Simulation summary

β-Er2Si2O7 by r2SCAN -> first-neighbor distance r(Si–O) 1.62 Å, first-neighbor distance r(Er–O) 2.22 Å
AlCaH5 (P2_1/c) by r2SCAN -> first-neighbor distance r(Al–H) 1.68 Å, first-neighbor distance r(Ca–H) 2.28 Å
LaCrOS2 (Pnma) by r2SCAN -> first-neighbor distance r(Cr–O) 1.94 Å, first-neighbor distance r(La–O) 2.33 Å, first-neighbor distance r(Cr–S) 2.40 Å
Co3LaO6 (C2/m) by r2SCAN+U -> first-neighbor distance r(Co–O) 1.91 Å, first-neighbor distance r(La–O) 2.42 Å
ZrSi2 (Cmcm) by r2SCAN -> first-neighbor distance r(Si–Si) 2.39 Å, first-neighbor distance r(Zr–Si) 2.72 Å
tetragonal Pb2CsCl5 by r2SCAN+rVV10 -> first-neighbor distance r(Pb–Cl) 2.78 Å, first-neighbor distance r(Cs–Cl) 3.54 Å
CaSiF6 (Fm-3m) by r2SCAN -> first-neighbor distance r(Si–F) 1.69 Å, first-neighbor distance r(Ca–F) 2.24 Å
Zr3O2 (R-3c) by r2SCAN -> first-neighbor distance r(Zr–O) 2.26 Å
La3ONSe2 (C2/m) by r2SCAN -> first-neighbor distance r(La–N) 2.25 Å, first-neighbor distance r(La–O) 2.41 Å, first-neighbor distance r(La–Se) 3.00 Å
tetragonal perovskite VPbO3 by r2SCAN+U -> first-neighbor distance r(V–O) 1.65 Å, first-neighbor distance r(Pb–O) 2.39 Å
alpha-Cs3Sb2Cl9 (P-3m1) by r2SCAN+rVV10 -> first-neighbor distance r(Sb–Cl) 2.51 Å, first-neighbor distance r(Cs–Cl) 3.70 Å
Ag3RhF6 (C2/m) by r2SCAN -> first-neighbor distance r(Rh–F) 1.98 Å, first-neighbor distance r(Ag–F) 2.29 Å